First-principles data

According to r2SCAN meta-GGA, hexagonal AlLiO₂ (space group P6₃/mmc, #194) (under 8 GPa pressure) has a calculated direct gap E_g,dir of 4.846 eV.
At the WC level, tetragonal Al₄Co₃Fe (space group P4/mmm, #123) shows a total magnetic moment per atom of 0.0 Bohr magnetons per atom.